1:2 ordered perovskite Ba3NiNb2O9 was studied in r2SCAN+U, where its max. phonon frequency equals 798 cm-1, its highest long-wavelength LO phonon frequency ωLO equals 787 cm-1, its centroid of the phonon DOS equals 306 cm-1, its θD (from mean phonon frequency) equals 587 K, its largest phonon DOS gap equals 65 cm-1 and its ZPE equals 56.9 meV/atom.
La2Te4SeS (Amm2) was studied in r2SCAN+rVV10, where its max. phonon frequency equals 231 cm-1, its centroid of the phonon DOS equals 116 cm-1, its θD (from mean phonon frequency) equals 222 K, its largest phonon DOS gap equals 0 cm-1, its ZPE equals 21.5 meV/atom and its mass-specific isochoric heat capacity at 298 K equals 0.215 J/g·K.
monoclinic CH5ClNO3PZn (P2_1/c, no. 14) was studied in r2SCAN+rVV10, where its max. phonon frequency equals 3395 cm-1, its highest long-wavelength LO phonon frequency ωLO equals 3395 cm-1, its centroid of the phonon DOS equals 972 cm-1, its θD (from mean phonon frequency) equals 1864 K, its largest phonon DOS gap equals 1392 cm-1 and its ZPE equals 180.7 meV/atom.
Within r2SCAN+rVV10, tetragonal Al1 Br4 Cu1 (P-42c, no. 112) is found to have a max. phonon frequency of 415 cm-1, a highest long-wavelength LO phonon frequency ωLO of 414 cm-1, a centroid of the phonon DOS of 148 cm-1, a θD (from mean phonon frequency) of 284 K, a largest phonon DOS gap of 164 cm-1 and a ZPE of 27.5 meV/atom.